(0001)-oriented AlO3Sb surface (P6_322) / r2SCAN+rVV10 / ionization energy: 5.39 eV
Bi2Cl4Zn (R-3c) / HSE06 / calculated band gap: 1.98 eV
CaCs2O4Zr (P2/c) / G0W0 from r2SCAN / calculated G₀W₀ gap: 4.69 eV
Ga5Cr7O17 (Cmcm) / r2SCAN+U / total magnetic moment per atom: 0.00 μ_B/atom
AsCa2Cs2Sb (Pmma) / r2SCAN+rVV10 / total magnetic moment per atom: 0.00 μ_B/atom
Cu3Ga8Mg3 (Immm) / r2SCAN / formation energy from the elements: -0.13 eV/atom
zinc silicate-I / r2SCAN / formation energy from the elements: -2.26 eV/atom; vs experiment: formation enthalpy -1636.7 kJ/mol (298 K)
Ba2P (P63/mmc) / r2SCAN+rVV10 / volume per atom: 48.4 A^3/atom
C2GdKO6 (C2/c) / HSE06 / calculated E_g^dir: 6.15 eV
V2Ru (I4/mmm), (110) surface / r2SCAN / workfunction: 4.62 eV
CH3NH3TlGe2Cl6 (P1) / HSE06 / calculated band gap: 3.80 eV
Ba8SnO6 (Cmcm) / HSE06 / calculated band gap: 0.00 eV